We ran GGA-PBEsol on a CuInP2S6-type monolayer of CuInP2S6 at the transition state of uniform reversal with its dipole opposite to the polar form's (the polar form is taken with its dipole pointing up, in an applied vertical field D/ε0, positive upward, atoms held fixed) (remark: not checked against measurements) and found that its energy relative to its polar form at 2 V/nm is 234.41 meV per 10-atom cell.